* rhombohedral Al1 Au1 O2 (space group R-3m): GGA-PBEsol (remark: doubtful) near-Fermi-level density of states (DOS, window half-width ≈ 0.2 eV) 0.044 states/eV per atom
* Zr6BSnSi (space group P-62m): PET-OMat-S (machine-learned potential) B_0 117 GPa
* monoclinic In1 Na7 O4 (space group P2/m): GGA-PBE formation energy per atom -0.9 eV per atom
* trigonal Re1 S5 Se3 W3 (space group P3m1): optB88-vdW net magnetization 0.0 Bohr magnetons per atom
* monoclinic Co2 Fe3 (space group C2/m), (010) biaxial strain, ε = +1%: EAM (force field) E_strain 1.039 meV/atom, average in-plane stress (tensile positive) 1.500 GPa
* triclinic Ba2 La1 O6 Ru1 (space group P-1): HSE06@PBE net magnetization 0.3 Bohr magnetons per atom
* AuCuV2Se4 (space group P-6m2): GGA-PBE length of lattice vector a 3.361 Å, unit-cell edge length c 15.85 Å, ρ_calc 7.262 g cm⁻³, mean nearest-neighbour distance 2.421 Å, minimum distance from V to its nearest neighbors 2.479 Å, distance from vanadium to the furthest atom in its first coordination sphere 2.492 Å
* tetragonal Ba1 Ca1 Ge2 O6 (space group P4/mmm): rigid-ion Morse (force field) cell volume per atom 11 Å³ per atom
* trigonal Ir1 Rh1 (space group P-3m1), fixed IrPt cell: vdW-DF-cx near-Fermi-level density of states (DOS, window half-width ≈ 0.2 eV) 1.536 states/eV per atom
* trigonal Ga2 In1 O6 Sc1 (space group P-3m1): SevenNet-l3i5 (machine-learned potential) B_0 171 GPa
* hexagonal C1 In1 Ti1 Zr1 (space group P-6m2): PET-OMat-S (machine-learned potential) C44 65.20 GPa, ν_VRH 0.224, longitudinal acoustic velocity (polycrystalline average) 5.716 km/s, speed of sound (shear waves, polycrystal) 3.409 km/s, elastic Debye temperature θ_D 437.6 K
* Tl6MnGe2F18 (space group P-3m1): PBE+U cell volume per atom 20 Å³ per atom
* monoclinic aluminum orthotantalate (space group C2/m), -0.75% axial strain in the [010] direction: GGA-PBEsol harmonic average of the effective mass of holes over crystal directions 2.606 m₀, E_strain 0.688 meV/atom, uniaxial stress σ (positive in tension) -2.246 GPa
* rhombohedral Br12 Cs4 Ga1 Nb1 (space group R-3m), +0.5% axial strain in the [1-100] direction: HSE06@PBE theoretical band gap 1.8 eV
* rhombohedral Al1 La1 O6 Sc1 Y1 (space group R3): LDA (VWN) conduction-band effective mass 0.63 m₀
* Cd1 Cl4 Mg1, freestanding sheet, uniaxial ΔL/L_0 = +4% along the in-plane direction orthogonal to a shortest lattice vector: GGA-PBEsol (remark: without LO-TO splitting) highest optical phonon frequency at Γ 330 1/cm
* GaAlNAs (space group P3m1), -1% biaxial strain in the (0001) plane: SevenNet-l3i5 (machine-learned potential) cell volume per atom 17 Å³ per atom
* BiSb3Se2Te4, sheet, +0.5% uniaxial strain along a shortest lattice vector: HSE06@PBE theoretical lowest direct bandgap 1.310 eV
* tetragonal O5 Ti1 W1 (space group I4mm), external pressure of 8 GPa: GGA-PBE cell volume per atom 17 Å³ per atom
* trigonal C2 Si1 W1 (space group P3m1), uniaxial [11-20] strain of -1.5%, laterally clamped: GGA-PBEsol theoretical band gap 0.0 eV
* Ag5NiSn2 (space group Pm): GGA-PBE near-Fermi-level density of states (DOS, window half-width ≈ 0.4 eV) 0.384 states/eV per atom
* rhombohedral Ga2 S1 Te1 (space group R-3m), (10-10) biaxial strain, ε = -0.5%: r²SCAN strain along the (10-10) plane normal 0.505 %
* rhombohedral C1 Ge1 Sn1 V1 (space group R3m), external pressure of 4 GPa: rev-vdW-DF2 cell volume per atom 17 Å³ per atom
* trigonal Cd5 S6 Zn1 (space group P3m1), (0001) biaxial strain, ε = +0.5%: Stillinger-Weber (force field) cell volume per atom 24 Å³ per atom
* trigonal Ag1 Au1 Br1 I1 (space group P3m1): PET-MAD-S 1.6+D3(BJ) (machine-learned potential) formation energy per atom -0.3 eV per atom
* Ga2BC2 (space group I4/mmm): GGA-PBE cell volume per atom 11 Å³ per atom
* beta-cristobalite silicon(IV) oxide (space group I-42d), (001) biaxial strain, ε = +1.5%: GGA-PBE E_strain 0.494 meV/atom, average in-plane stress (tensile positive) 0.623 GPa
* monoclinic As1 Cd2 O7 V1 (space group C2/m), strained +5.4% in shear between [100] and [010]: GGA-PBE theoretical lowest direct bandgap 2.900 eV
* rock-salt lead monotelluride (space group Fm-3m), (111) biaxial strain, ε = +2.4%: GGA-PBE theoretical band gap 0.4 eV; vs observed: unstrained PbTe (Fm-3m): band gap = 0.3 eV (approximate)
* cubic Mg1 Se4 Zn3 (space group Pm-3m): SevenNet-0 (machine-learned potential) B_0 68 GPa
* tetragonal O6 Sr2 Ta1 Ti1 (space group P4/mmm), strained +1.5% in shear between [110] and [001]: vdW-DF-C09 near-Fermi-level density of states (DOS, window half-width ≈ 0.2 eV) 0.197 states/eV per atom, E_strain 0.761 meV/atom, τ 1.325 GPa
* tetragonal Ga3 In1 P4 (space group P-4m2): PET-OMat-S+D3(BJ) (machine-learned potential) Hill-averaged shear modulus G_H 42.11 GPa, isotropic Young's modulus in the Voigt–Reuss–Hill (VRH) scheme 106.7 GPa, C11 140.8 GPa, C12 29.30 GPa, C13 57.34 GPa, C33 115.2 GPa